Simulation summary

Within transition-state theory with Eckart tunneling on PBE0-D3(BJ)//ωB97X-D3(BJ), the gas-phase protolysis ReF6 + (CH3)2NNH2 → Re(CH3N(CH3)NH)F5 + HF (remark: the same calculation in ωB97M-V missed its lab check on rates; overstated, as the saddle lies below the reactants; strong spin-orbit coupling is left out) is found to have a log10 rate constant (cm3 molecule-1 s-1, 100 °C, high-P limit) of -13.7, a log10 rate constant (cm3 molecule-1 s-1, 200 °C, high-P limit) of -14.2, a log10 rate constant (cm3 molecule-1 s-1, 300 °C, high-P limit) of -14.5 and a log10 rate constant (cm3 molecule-1 s-1, 400 °C, high-P limit) of -14.7.
the gas-phase silylation CuI + Si2Cl6 → Cu(SiCl3) + SiCl3I was studied in transition-state theory with Eckart tunneling on r2SCAN-D4//ωB97X-D3(BJ) (remark: not checked against measurements), where its log10 rate constant (cm3 molecule-1 s-1, 100 °C, high-P limit) equals -10.5, its log10 rate constant (cm3 molecule-1 s-1, 200 °C, high-P limit) equals -10.8, its log10 rate constant (cm3 molecule-1 s-1, 300 °C, high-P limit) equals -11.4 and its log10 rate constant (cm3 molecule-1 s-1, 400 °C, high-P limit) equals -11.8.
the bimolecular gas-phase exchange AlH(CH₃)₂ + SiH₄ → AlH₂(CH₃) + SiH₃CH₃ was studied in transition-state theory with Eckart tunneling on PW6B95-D3(BJ)//ωB97X-D3(BJ) (remark: not checked against measurements), where its log10 rate constant (cm3 molecule-1 s-1, 100 °C, high-P limit) equals -26.1, its log10 rate constant (cm3 molecule-1 s-1, 200 °C, high-P limit) equals -23.5, its log10 rate constant (cm3 molecule-1 s-1, 300 °C, high-P limit) equals -21.7 and its log10 rate constant (cm3 molecule-1 s-1, 400 °C, high-P limit) equals -20.5.
Within transition-state theory with Eckart tunneling on ωB97M-V//ωB97X-D3(BJ), the bimolecular gas-phase exchange SiH₂I₂ + SiH(CH₃)₃ → SiH₃I + SiI(CH₃)₃ (remark: not checked against measurements; part of the path wasn't followed, so the barrier may be higher) is found to have a log10 rate constant (cm3 molecule-1 s-1, 100 °C, high-P limit) of -33.6, a log10 rate constant (cm3 molecule-1 s-1, 200 °C, high-P limit) of -29.6, a log10 rate constant (cm3 molecule-1 s-1, 300 °C, high-P limit) of -26.9 and a log10 rate constant (cm3 molecule-1 s-1, 400 °C, high-P limit) of -25.0.